Computed values

SrCaZn (P4/nmm) was studied in AM05, where its V/N equals 33.9 A^3/atom. Within N12, rhombohedral GaRu2Mn (R-3m) is found to have a V/N of 13.0 A^3/atom. Within GGA-PBEsol, ZnAl2Se4 (P-42m) (-0.75% uniaxial strain along [110]) is found to have an E_strain of 0.386 meV/atom and a stress along the uniaxial loading direction (positive for tension) of -0.658 GPa. Within LDA (VWN), C11b MoGe2 is found to have a near-Fermi-level density of states (DOS, window half-width ≈ 0.2 eV) of 0.250 states/eV per atom and an average electron speed at the Fermi level of 3.862 10⁵ m/s.